{"formula": "monoclinic LiAgCO3", "sg": "P21", "xc": "PBE+D3", "remark": "doubtful: it includes the strain energy of another functional's geometry", "formation energy [eV/atom]": -1.32}
{"formula": "trigonal GaAlN2", "sg": "P3m1", "case": "Zn_Al (site 2 of 3), 16.7% Zn doping", "xc": "DFT-r2SCAN", "unit-cell parameter a [angstrom]": 3.139, "unit-cell edge length c [angstrom]": 15.48, "mean dopant-site bond length (CN = 4) [angstrom]": 1.988, "relative change in volume per atom [%]": 0.939}
{"formula": "rhombohedral Cd2SSe", "sg": "R-3m", "case": "Va_Se^0, 28 atoms per supercell", "xc": "DFT-r2SCAN", "mean outward NN displacement Δr around the defect [angstrom]": 0.158, "maximum atomic displacement in the host lattice [angstrom]": 0.160}
{"formula": "rhombohedral PbSnSSe(11-20) surface", "sg": "R3m", "case": "6.3 Å slab", "xc": "WC", "surface formation energy [J/m^2]": 0.55}
{"formula": "Li", "case": "slab cut parallel to the (110) plane, film thickness ~10 Å", "xc": "DFT-r2SCAN", "density of states N(E) averaged over approximately EF ± 0.2 eV [states/eV per atom]": 0.466}
{"formula": "CrSi2-type TaGe2", "xc": "DFT-PBEsol", "density of states N(E) averaged over approximately EF ± 0.2 eV [states/eV per atom]": 0.368}
{"formula": "chalcopyrite MgSnAs2", "case": "Ga_Sn, substitution level 1/8", "xc": "DFT-PBE", "ΔE_sub [eV]": 0.33}
{"formula": "trigonal ZnGeN2(11-20) surface", "sg": "P3m1", "case": "6.4 Å slab", "xc": "DFT-PBEsol", "mean distance to the closest neighbouring atom [angstrom]": 1.839, "separation of the film's two opposite outermost atomic planes [angstrom]": 5.181, "shortest nearest-neighbor distance [angstrom]": 1.740}
{"formula": "cubic SrCd", "sg": "Pm-3m", "case": "K_Sr, substitution level 1/16", "xc": "optB88-vdW", "remark": "doubtful: it includes the strain energy of another functional's geometry", "ΔE_sub [eV]": 0.81}
{"formula": "Hf2ZrS6", "sg": "R-3", "case": "neutral Zr-on-Hf antisite, 36-atom cell", "xc": "DFT-PBE", "computed widest gap in the density of states around EF [eV]": 0.693, "computed E_LUMO − E_HOMO [eV]": 0.693}
{"formula": "chalcopyrite CdGeAs2(110) surface", "case": "4.2 Å slab", "xc": "DFT-PBEsol", "mean distance to the closest neighbouring atom [angstrom]": 2.416, "separation of the film's two opposite outermost atomic planes [angstrom]": 3.226, "shortest nearest-neighbor distance [angstrom]": 2.352}
{"formula": "trigonal In5GaN6", "sg": "P3m1", "case": "Va_N^0 (site 1 of 6), 36-atom host supercell, chemical potentials taken from the elemental phases", "xc": "revPBE+D3(BJ)", "remark": "doubtful: it includes the strain energy of another functional's geometry", "formation energy [eV]": 1.77}